PtAg5 (space group P-3m1)
functional: r²SCAN
net moment: 0.00 μB/atom

(0001)-oriented trigonal S₄Te₂Zr₃ surface (space group No. 164)
functional: r²SCAN
work function: 5.22 eV

triclinic CuV₂O₆ (copper metavanadate) (space group No. 2), metal: Li
functional: r²SCAN+U
reduction limit against Li: 3.50 V
capacity for Li of the first step of reduction: 51 mAh/g

hexagonal ScSiW (space group No. 189)
functional: LDA
net moment: 0.00 μB/atom

TlYTe2 (space group R-3m)
functional: r²SCAN+rVV10
volume: 34.3 Å³/atom

orthorhombic O₅Ra₂Y₂ (space group No. 55)
functional: r²SCAN, without spin-orbit coupling, over all directions
mean electron mass: 0.47 m_e

(210)-oriented orthorhombic Al₂CS surface (space group No. 33)
functional: r²SCAN
surface energy: 1.49 J/m2

Zr4TlC3 (space group P63/mmc), (10-10) surface
functional: r²SCAN
surface energy: 1.95 J/m2

(010)-oriented wurtzite-kesterite Ag₂S₄SiZn surface
functional: r²SCAN+rVV10
surface energy: 0.41 J/m2

tetragonal AgGaHg₂Se₄ (space group No. 121)
functional: HSE06 with spin-orbit coupling where it matters, averaged at 300 K, over all directions
mean hole mass in HSE06: 0.82 mₑ

monoclinic Br₂F₂Ge (space group No. 15)
functional: HSE06
calculated least direct gap: 4.86 eV
calculated band gap with spin-orbit coupling: 4.74 eV

Tl2SbAsO6 (space group R3)
functional: r²SCAN+rVV10
volume: 16.3 Å³/atom

trigonal BaO₈Zn₇ (space group No. 156)
functional: HSE06
net moment: 0.00 μB/atom

orthorhombic AsHfTa (space group No. 62), compare: mixture
functional: PBEsol
volume in PBEsol: 17.46 Å³ per atom
formation energy in PBEsol: -0.766 eV per atom

α-Y2Si2O7 (space group P-1), interstitial Se
functional: the study of a defect (r²SCAN, against HSE06's band edges)
defect's formation energy in mid-gap, under the growth that favours it: 4.04 eV
interstitial's formation energy in mid-gap, from its element: 4.04 eV

YBO3 (space group Pnma)
functional: r²SCAN+rVV10
net moment: 0.00 μB/atom

Zn2Si2SbAs3 (space group C2), Ag on Zn's site
functional: the study of a defect (r²SCAN, against HSE06's band edges)
defect's formation energy in mid-gap, under the growth that favours it: 0.77 eV
defect's formation energy in mid-gap on its cheapest site, under the growth that favours it: 0.77 eV

monoclinic Bi₂Ca (space group No. 12)
functional: r²SCAN+rVV10
density: 7.53 g/cm³
energy above competing phases: 117 meV/atom
cohesive energy: 2.96 eV/atom
states at Fermi level: 0.35 per eV per atom

tetragonal Ga₂S₂Te (space group No. 109)
functional: r²SCAN
electronic permittivity by r2SCAN: 6.01

α-gadolinium pyrosilicate
functional: r²SCAN+U, at the ground state's structure
estimated depth of Ce³⁺'s 5d level below the conduction band: 0.49 eV

Bi2MoO4(TeO3)2 (space group C2/c)
functional: r²SCAN+rVV10
net moment: 0.00 μB/atom

orthorhombic ordered Mg₀.₈Zn₀.₂Se (space group No. 36)
functional: HSE06
calculated least direct gap: 3.43 eV
calculated band gap with spin-orbit coupling: 3.31 eV

tetragonal AgGa₃Nd (space group No. 107)
functional: r²SCAN+rVV10
shear modulus: 35 GPa
Young's modulus: 92 GPa

tetragonal MgN₂Zr (space group No. 141)
functional: HSE06
calculated least direct gap: 1.58 eV

(111)-oriented cubic Cu₃SbSe₄ surface (space group No. 215), sites: 1
functional: RPA, on RPBE's structures
adsorption energy of H in the RPA: -0.47 eV

hexagonal As₃Si₃Ti₁₀ (space group No. 189)
functional: r²SCAN
elongation of the equilibrium shape: 1
flatness of the equilibrium shape: 1.17
share of the equilibrium shape on its main form of face: 41 %
mean surface energy of the equilibrium shape: 1.876 J/m²
formation energy of a 5 nm particle: -0.662 eV per atom
sphericity of the equilibrium shape: 0.95

Tl2SrTe2 (space group R-3m)
functional: optB86b-vdW
density: 6.86 g/cm³
energy above competing phases: 30 meV/atom

tetragonal Cu₁₅La₁₆Sb₃₂Zn (space group No. 121)
functional: r²SCAN
bulk modulus: 70 GPa

tetragonal BaMg₁₁ (space group No. 141), hydrogen in an interstitial position
functional: r²SCAN
binding energy of one added H atom: 0.11 eV
volume that one added H atom takes up: 0.8 Å³
change of the cell's net moment with one H atom added: 0.00 μB

(102)-oriented tetragonal BaFeSm₂Te₅ surface (space group No. 140)
functional: r²SCAN
remark: on (102), C next to Fe, O to Ba, Fe and Sm
energy of CO2's fragments side by side in r2SCAN: -1.03 eV
transition-state energy for splitting CO2 in r2SCAN: 0.84 eV

hexagonal NP₃V₅ (space group No. 193), compare: mixture
functional: RPBE against the same mixture relaxed again
energy in RPBE above the mixture of its competing phases: 76 meV per atom

ScC (space group Pnma)
functional: PBEsol
volume: 12.1 Å³/atom